Formula & Case & Theory & Remark & Result \\
\hline
gaseous CH3CH2N(CH3)CH3 & at 10 Pa with 100 Pa N₂ as the bath gas & unimolecular rate theory on ωB97M-V//PBE0-D3(BJ) & this method missed its lab check on main-group rates & log10 of the upper-bound overall first-order rate of one-step unimolecular decomposition in s⁻¹ at 100 °C -24.4; log10 of the upper-bound overall first-order rate of one-step unimolecular decomposition in s⁻¹ at 200 °C -15.2; log10 of the upper-bound overall first-order rate of one-step unimolecular decomposition in s⁻¹ at 300 °C -9.0; log10 of the upper-bound overall first-order rate of one-step unimolecular decomposition in s⁻¹ at 400 °C -4.7; temperature at which the upper bound on the total single-step unimolecular decomposition rate constant reaches 0.01 s⁻¹ 480 °C \\
gaseous RuH2(PF3)4 & at 10 Pa with 100 Pa N₂ as the bath gas & unimolecular rate theory on r2SCAN-D4//PBE0-D3(BJ) & the same calculation in ωB97M-V missed its lab check on main-group rates & log10 of the upper-bound overall first-order rate of one-step unimolecular decomposition in s⁻¹ at 200 °C -0.1; log10 of the upper-bound overall first-order rate of one-step unimolecular decomposition in s⁻¹ at 300 °C 2.9 \\